crystal	symmetry	system	method	remark	highest Γ-point phonon frequency [1/cm]
Cd2OTe	I-42d, tetragonal	ε_biax = +3% in the (001) plane	DFT (PBEsol)	without LO-TO splitting	394
Sr2CuIrIn4	Amm2, orthorhombic	-	DFT (PBEsol)	without LO-TO splitting	159
Ag5Si	P-62m, hexagonal	-	r2SCAN meta-GGA	without LO-TO splitting	185
HfZrS2Se2	Cm, monoclinic	ε = +3% along [010], all other strain components zero	rVV10	without LO-TO splitting	282
RuO4	C2/c, monoclinic	pressure: 3 GPa	rVV10	without LO-TO splitting	939
Li2HgGeTe4	I-42m	-	r2SCAN meta-GGA	without LO-TO splitting	336
IrZnCuGa	F-43m, cubic	-	DFT (PBEsol)	without LO-TO splitting	205
antiperovskite Ca3SnO	-	ε_biax = +1.5% in the (111) plane	CHGNet 0.3.0 (machine-learned potential)	without LO-TO splitting	168
GaAl3N3As	P3m1, trigonal	ε_biax = -1.6% in the (0001) plane	HSE06 hybrid DFT	without LO-TO splitting	741
TiSnTaSe6	P3m1, trigonal	ε_biax = -2% in the (10-10) plane	rVV10	without LO-TO splitting	275
Na2LiInI4	I4/mmm	-	PET-OMat-S (machine-learned potential)	without LO-TO splitting	247
LaInZnSn	Pmmm, orthorhombic	-	PET-OMAD-S (machine-learned potential)	without LO-TO splitting	154
RaAlO6I	P312, trigonal	-	PET-MAD-S 1.6 (machine-learned potential)	without LO-TO splitting	683
GaAl3N4	Amm2	-	r2SCAN meta-GGA	without LO-TO splitting	741
Ba3P2Se8	R-3m, rhombohedral	-	r2SCAN+D3(BJ)-ATM	without LO-TO splitting	448
ScZrRhCu	F-43m	at 6 GPa	PET-OMAD-S (machine-learned potential)	without LO-TO splitting	246
Ca2RhAgGa	Imm2	-	HISS	without LO-TO splitting	237
Eu2Cu2SiGe	P-6m2, hexagonal	-	SevenNet-0 (machine-learned potential)	without LO-TO splitting	266
Ca3Ga6BiSb2	C2/m, monoclinic	-	PET-OMat-S (machine-learned potential)	without LO-TO splitting	193
AuGaS2	R-3m	-	PET-OMAD-S (machine-learned potential)	without LO-TO splitting	439
ordered Mg0.75Zn0.25S	I-42m, tetragonal	same cell size and shape as Mg3ZnSe4	r2SCAN meta-GGA	without LO-TO splitting	285
LaCO3F	P-62m, hexagonal	+3.6% shear, axes [0001] and [11-20]	DFT (PBEsol)	without LO-TO splitting	1451
ordered Mg0.8Zn0.2S	R3m, rhombohedral	-	PET-MAD-S 1.6 (machine-learned potential)	without LO-TO splitting	421
PbGe2Si2	R3m, rhombohedral	same cell size and shape as SnGe2Si2	DFT (PBEsol)	without LO-TO splitting	386